First-principles data

r2SCAN predicts that an O atom (bonded to 2 Ga and 1 Zn at 1.80 to 1.99 Å) in amorphous InGaZnO4 of low density (4.75 g/cm³) (defect-free, quenched sample 4) (remark: such values missed their lab check; a learned potential made the glass) has a ¹⁷O QCC (C_Q) of 5.82 MHz and a quadrupolar asymmetry parameter η$_Q$ of 0.69. r2SCAN+rVV10 predicts that a substrate-free ZrO$_2$ film 5 cation layers thick, cut parallel to the (-111) plane of the monoclinic P21/c crystal (4 O adsorbed as peroxide per 44 Å² cell on each surface) (remark: not checked against measurements; the k-mesh can miss a band edge) has a VBM depth below the mean vacuum level of the two faces of 7.39 eV, an EA (average of both surfaces) of 4.61 eV and a calculated bandgap energy (counting any surface states) of 2.8 eV. r2SCAN predicts that a Ga atom (neighbours O at 1.81, 1.85, 1.88 and 1.94 Å; nearest metal Ga at 2.79 Å; 4.61 Å from the defect) at an O vacancy holding one H (charge 0; as H on metal; the missing O was bonded to 2 Ga and 1 Zn; nearest metals Zn at 1.9 Å, Ga at 2.0 Å, Ga at 2.5 Å, Ga at 2.7 Å and Ga at 3.2 Å) in amorphous Ga-Zn mixed oxide with a molar Ga-to-Zn ratio of 2:1 (remark: not checked against measurements; a learned potential made the glass; this method's Ga and In couplings were 30 to 70% too small in two measured radicals; the isotropic part lacks core polarization; this form is never the stable one in HSE06) has an a$_{iso}$ for ⁶⁹Ga of 24.9 MHz, a smallest-magnitude principal value of the ⁶⁹Ga hyperfine tensor of 23.8 MHz, a gallium-69 principal hyperfine parameter A of intermediate magnitude of 24.8 MHz and a gallium-69 principal hyperfine parameter A of largest magnitude of 26.2 MHz. HISS gives the near-interface indium dangling bond (backed by two arsenic atoms and one oxygen atom) in a stack of HfO$_2$ on indium-terminated InAs(001) (0.3 Å into the InAs from interface 1, the upper cation-terminated (001) face of InAs against HfO2, total charge 0, reaction: In• + HF → In-F + H) (remark: one path at one site in one model; the released atom ends up bonded, not free; not checked against measurements) an activation energy for the reverse reaction, E$_a$,r of 0.95 eV. rev-vdW-DF2 predicts that CNH(a) → NH(a) + C(a) on the iridium (111) surface (remark: not checked against measurements) has an energy of reaction with all species adsorbed separately of -0.30 eV. PBE0-D3(BJ)//ωB97X-D3(BJ) predicts that the gas-phase dissociative electron attachment e⁻ + Ti(C5Me5)(OMe)3 → Ti(C5Me5)(OMe)2 + OCH3⁻ (remark: not checked against measurements) has an E$_{th}$ (thermochemical, 0 K) of 2.08 eV. r2SCAN+rVV10 gives an adsorbed tin cluster of 5 atoms on single-layer WSe$_2$ (unreacted adsorbed state) (remark: this method missed its lab check) an energy of the heaped or upright form less the flat-lying form of -0.84 eV. PBEsol on r2SCAN+rVV10 geometries gives Gd dopant on the Zr site at the 180° (100) domain wall in orthorhombic Pca2_1 ZrO$_2$ (with the tetragonal pattern reversed and the polar layers in register, charge -1, defect at (0, 0, 0) of the non-polar parent's cell, one defect per 51 Å² of wall, wall moving with oxygen crossing the cation plane) (remark: not checked against measurements) an activation energy for motion of an equal area of pristine domain wall of 0.086 eV. r2SCAN+rVV10 predicts that a C atom (bonded to 2 H, C and In; one of 3 alike) of intact adsorbed InEt3 on hydroxylated α-Al$_2$O$_3$(0001) surface with 15.3 bridging OH groups per nm² (coverage = 0.73/nm2) has a bonded C–H distance of 1.10 Å, a r(C-C) of 1.53 Å, a bonded C–In distance of 2.21 Å and a vertical position with respect to the top non-H surface atom prior to adsorption of 3.0 Å. CCSD(T)//ωB97X-D3(BJ) gives the process WHF$_3$(g) + e⁻ → WF$_3$(g) + H⁺(g) + 2e⁻ (remark: not checked against measurements; a ground state's spin is unsure) an E$_{th}$ (thermochemical, 0 K) of 16.43 eV. r2SCAN+rVV10 gives the reaction Si-OH + H2 → Si-H + H2O of one molecule with one Si-OH bond in OH-containing amorphous SiO$_2$ (OH/Si molar ratio 1/6, cell composition Si$_{36}$O$_{75}$H$_6$) (at one 1.62 Å bond picked as typical, with the attacked Si bonded to 4 O, and the leaving O to 1 H and 1 Si at an angle of 116° to the bond, before the molecule comes) (remark: the glass is a bond-switching model) a Bader charge on Si at the site of attack of 3.26 e and a partial charge (Bader) on the leaving O of -1.44 e. r2SCAN+rVV10 predicts that t-phase Hf$_{0.5}$Zr$_{0.5}$O$_2$ (space group P42/nmc) with 12.5 cation% Ti (on a (001) polar-phase template at 0% epitaxial strain, in its own energetically favored orientation, one Hf$_{14}$Zr$_{14}$Ti$_4$O$_{64}$ quasirandom configuration) (remark: the tetragonal cell is distorted, and is tetragonal only on average) has a unit-cell volume per cation site of 33.08 Å^3 and an average in-plane normal stress, (σ$_1$ + σ$_2$)/2, tension positive of -2.6 GPa.